First-principles data

* SrAl$_{2}$GeO$_{6}$ [P2$_{1}$/c, monoclinic]: DFT-r2SCAN computed E$_{g}$ 4.5 eV
* Ru$_{2}$TiSn [I4/mmm, tetragonal]: DFT-HSE06 computed E$_{g}$ 1.0 eV